DFT results

Within r²SCAN, Pt2Ba3 in R-3c, #167 is found to have an avg. Bader vol. (Ba) of 35.0 Å3 and an avg. Bader vol. (Pt) of 44.9 Å3.
RuAlLi4O6 in C2, #5 was studied in r²SCAN, where its avg. Bader vol. (Li) equals 2.9 Å3, its avg. Bader vol. (Al) equals 3.1 Å3, its avg. Bader vol. (Ru) equals 9.6 Å3 and its avg. Bader vol. (O) equals 13.0 Å3.
CeAgCl6 in C2/m was studied in r²SCAN+rVV10, where its avg. Bader vol. (Ag) equals 17.6 Å3, its avg. Bader vol. (Ce) equals 17.7 Å3 and its avg. Bader vol. (Cl) equals 31.6 Å3.
Within r²SCAN, SrIr6In12 in R-3m is found to have an avg. Bader vol. (Sr) of 23.4 Å3, an avg. Bader vol. (Ir) of 24.9 Å3 and an avg. Bader vol. (In) of 20.0 Å3.
Rh2MnNa3S6 in C2/m, #12 was studied in r²SCAN, where its avg. Bader vol. (Na) equals 9.0 Å3, its avg. Bader vol. (Mn) equals 10.3 Å3, its avg. Bader vol. (Rh) equals 14.2 Å3 and its avg. Bader vol. (S) equals 24.8 Å3.
BiTe2 in C2/m, #12 was studied in r²SCAN+rVV10, where its avg. Bader vol. (Bi) equals 28.8 Å3 and its avg. Bader vol. (Te) equals 38.3 Å3.
SnCoY in C2/m, #12 was studied in r²SCAN, where its avg. Bader vol. (Y) equals 16.6 Å3, its avg. Bader vol. (Co) equals 18.0 Å3 and its avg. Bader vol. (Sn) equals 27.8 Å3.
Within r²SCAN, Ti6PdS12 in C2/m, #12 is found to have an avg. Bader vol. (Pd) of 15.8 Å3, an avg. Bader vol. (Ti) of 8.8 Å3 and an avg. Bader vol. (S) of 24.3 Å3.
Within r²SCAN, Sn4Ba3Ge2 in C2/m, #12 is found to have an avg. Bader vol. (Ba) of 29.8 Å3, an avg. Bader vol. (Sn) of 36.8 Å3 and an avg. Bader vol. (Ge) of 31.3 Å3.
Within r²SCAN, Ga4CuIrSc2 in Amm2, #38 is found to have an avg. Bader vol. (Sc) of 11.4 Å3, an avg. Bader vol. (Ir) of 23.9 Å3, an avg. Bader vol. (Cu) of 16.3 Å3 and an avg. Bader vol. (Ga) of 16.8 Å3.
Within r²SCAN, Zn2Pt5Mn in I4/mmm, #139 is found to have an avg. Bader vol. (Mn) of 9.9 Å3, an avg. Bader vol. (Pt) of 17.5 Å3 and an avg. Bader vol. (Zn) of 9.9 Å3.
Within r²SCAN, Ti2Zr4C3S3 in C2/c, #15 is found to have an avg. Bader vol. (Zr) of 12.4 Å3, an avg. Bader vol. (Ti) of 9.4 Å3, an avg. Bader vol. (C) of 14.7 Å3 and an avg. Bader vol. (S) of 20.8 Å3.
MgPd8Cu2 in C2/m was studied in r²SCAN, where its avg. Bader vol. (Mg) equals 5.3 Å3, its avg. Bader vol. (Pd) equals 16.4 Å3 and its avg. Bader vol. (Cu) equals 11.3 Å3.
Co2PdSe6 in C2/m was studied in r²SCAN+rVV10, where its avg. Bader vol. (Co) equals 10.4 Å3, its avg. Bader vol. (Pd) equals 15.6 Å3 and its avg. Bader vol. (Se) equals 23.5 Å3.
Tl18MgNa14K6 in Pm-3, #200 was studied in r²SCAN, where its avg. Bader vol. (K) equals 25.2 Å3, its avg. Bader vol. (Na) equals 12.5 Å3, its avg. Bader vol. (Mg) equals 7.1 Å3 and its avg. Bader vol. (Tl) equals 47.8 Å3.
Within r²SCAN, CoY2Ca in P4/mmm, #123 is found to have an avg. Bader vol. (Ca) of 21.0 Å3, an avg. Bader vol. (Y) of 29.2 Å3 and an avg. Bader vol. (Co) of 31.8 Å3.